{"compound": "β-Ga2O3", "system": "carbon-calcium pair (C_O–Ca_Ga), charge 0, at a 6-fold site of Ga and a 3-fold site of O, C1 symmetry", "method": "PBEsol at r²SCAN's lattice", "C-O bond distance at the defect site [angstrom]": 1.409}
{"compound": "decomposition of surface-bound SiH2I2 to SiHI2* and H* on Ru/Si-terminated CsCl-type RuSi (110)", "method": "harmonic transition-state theory on r²SCAN+rVV10//rev-vdW-DF2", "remark": "the same calculation in rev-vdW-DF2 missed its lab check on barriers; the barrier may be too low, as DFT didn't follow the whole path; it probably has a faster way to split; the saddle is mainly another motion than the bond's breaking", "200 °C forward rate constant, log10(k/s⁻¹)": 9.7, "300 °C forward rate constant, log10(k/s⁻¹)": 10.1, "400 °C forward rate constant, log10(k/s⁻¹)": 10.5, "log10 of the reverse rate coefficient in s⁻¹ per surface site at 300 °C, for unit coverages of the reacting species": 6.3, "reactive sticking coefficient at 300 °C (log10)": 0.0}
{"compound": "O at the Ir(111)/TiN(111) coincidence interface with Ti-terminated TiN", "system": "one solute atom per 1.02 nm², matched at 16:13 surface cells, rotated by 13.9°, TiN strained by 0.8% and 0.8%", "method": "r²SCAN", "remark": "this method missed its lab check; an idealized interface, with no sites tried inside the TiN; the conductor would break within itself first", "ΔW_sep per solute atom (Rice-Wang), solute on the Ir fracture surface, negative for embrittlement [eV]": -0.54, "segregation-induced change in ideal work of fracture per unit area, solute ending up on the Ir fracture surface [J/m^2]": -0.08}
{"compound": "aqueous conversion of [Fe(NH2OH)(H2O)5]³⁺ (octahedral, sextet, ligand bound by 1 O on N, protonated at amine N) to [Fe(NH2OH)(H2O)6]³⁺ (capped octahedral, sextet, ligand bound by 1 O on N, protonated at amine N)", "system": "balanced by liquid water; ligand, in any protonation state: hydroxylamine", "method": "r²SCAN-D4/SMD//B3LYP-D4 with no outer waters", "remark": "not checked against measurements", "change in standard Gibbs free energy at 25 °C [kJ mol⁻¹]": 35.8}
{"compound": "the aqueous cleavage of the Si-N bond of Si(NHSiH3)2(NH2)-NH2 (a cluster model of silicon nitride) by OH⁻", "system": "3 further explicit waters, etchant at 1 mol/L, associative path", "method": "LC-ωPBE-D3(BJ)/SMD//B3LYP-D4", "remark": "this method missed its lab check; ωB97M-V's Si-N barriers are far below those from measured etch rates", "ΔG‡ at 25 °C (maximum rise in G from the reactants or any prior minimum) [kJ mol⁻¹]": 64.1, "log10 k (Eyring, per bond, k in s⁻¹, 25 °C, 1 M etchant)": 1.6}
{"compound": "perovskite LaScO3", "system": "(111) film at +2% biaxial strain, space group P21/c, pseudocubic axes a ≤ b ≤ c", "method": "PBEsol", "remark": "not checked against measurements", "unit cell parameter a [angstrom]": 4.045, "unit cell parameter b [angstrom]": 4.045, "c lattice parameter [angstrom]": 4.076, "formula-unit volume [Å^3]": 66.64, "mean metal–anion–metal bridging angle between octahedra [deg]": 147.7, "greatest deviation of any interaxial angle from 90° [deg]": 1.8}
{"compound": "reaction Co(tmeda)* → Co(CH3N(CH3)CH2CHN(CH3)CH3)* + H* on Al/Co-terminated CoAl(110)", "system": "tmeda: tetramethylethylenediamine", "method": "harmonic transition-state theory on optB88-vdW//rev-vdW-DF2", "remark": "the same calculation in rev-vdW-DF2 missed its lab check on barriers; the barrier may be too low, as DFT didn't follow the whole path", "200 °C forward rate constant, log10(k/s⁻¹)": 3.1, "300 °C forward rate constant, log10(k/s⁻¹)": 4.9, "400 °C forward rate constant, log10(k/s⁻¹)": 6.1, "log10 of the reverse rate coefficient in s⁻¹ per surface site at 300 °C, for unit coverages of the reacting species": 5.3}
{"compound": "tetragonal-phase ZrO2 with space group P42/nmc", "system": "stress-free", "method": "r²SCAN+rVV10", "remark": "not checked against measurements", "arithmetic mean of the Voigt and Reuss bulk moduli [GPa]": 195, "G_VRH [GPa]": 79}
{"compound": "gaseous GeMe2(tBu)", "system": "name: (tert-butyl)dimethylgermanium", "method": "binary-encounter-Bethe (BEB) theory on Hartree-Fock orbitals with an ωB97M-V threshold", "remark": "not checked against measurements", "total cross section for ionization by electron impact at 8 eV [Å²]": 0.210, "total cross section for ionization by electron impact at 10 eV [Å²]": 0.639, "total cross section for ionization by electron impact at 12 eV [Å²]": 1.34, "total cross section for ionization by electron impact at 15 eV [Å²]": 2.97, "total cross section for ionization by electron impact at 20 eV [Å²]": 7.57, "total cross section for ionization by electron impact at 30 eV [Å²]": 14.2}
{"compound": "the reaction cyclo[CH2CH2CH2CHCH]* → cyclo[CH2CH2CHCHCH]* + H* on Al/Ni-terminated NiAl(110)", "method": "rev-vdW-DF2", "length of the breaking C-H bond in the transition state [angstrom]": 1.68, "abs(ν_imag) at the TS, rigid slab [cm-1]": 665, "total net Bader charge of the adsorbed species in the TS geometry [e]": -0.42, "ΔE_ZPE‡ for the forward reaction [eV]": -0.20}
{"compound": "wurtzite Al0.67Sc0.33N with Mg on 4.17% of the cation sites and Si on 4.17% of the cation sites", "system": "stress-free, one quasi-random Al28Sc16Si2Mg2N48 cell", "method": "LDA", "c-axis longitudinal speed of sound under open-circuit conditions [km s⁻¹]": 8.44}
{"compound": "bilayer of H-WSTe (S-W-Te from the bottom) on MoSe2 in AbA BcB stacking", "system": "sites lettered from the bottom, anions in capitals, strained to a common lattice", "method": "LDA", "remark": "not checked against measurements", "Ev vs. top-surface vacuum level [eV]": -3.818, "conduction band edge with respect to the vacuum level above the slab [eV]": -3.317}